DFT results

Sr2Pb2ZrSnTi2O12 (No. 107)
functional: WC
remark: doubtful: it includes the strain energy of another functional's geometry
mixing energy relative to SrPbZrTiO6 and SrPbSnTiO6 in the P4mm structure: -5.450 meV/atom